{"formula": "Sb2O3", "sg": "Pccn", "case": "+0.5% biaxial strain in the (010) plane", "xc": "DFT-PBEsol", "longest distance from Sb to its first shell of neighbours [Å]": 2.062, "strain normal to the (010) plane [%]": -0.031}